Calculated properties

Task: estimate the r²SCAN+rVV10 shifted to the HSE06 gap result for K2NdErTe4 (P2/m) (remark: 4f levels left out).
Answer: calculated onset above band gap 0.79 eV, onset of direct absorption at 10 per μm 2.83 eV, direct absorption at 589 nm 0.16 per μm and efficiency of an ideal solar cell 0.5 μm thick by direct absorption 10.5 %

Task: estimate the r2SCAN result for LaTl2Sn (P4/mmm).
Answer: colour CIELAB (L*) 86, colour CIELAB (a*) 0.00, colour CIELAB (b*) 7 and colour CIELAB (C*) 7

Task: estimate the r2SCAN result for Cu3PS4 (Pmn21).
Answer: field gradient Vzz (P) 0.22 ×10²¹ V/m² and field gradient's asymmetry (P) 0.57

Q: What does HSE06 give for alpha-tetraphosphorus tetrasulfide?
A: The calculated least direct gap is 2.94 eV and the calculated band gap with spin-orbit coupling is 2.89 eV.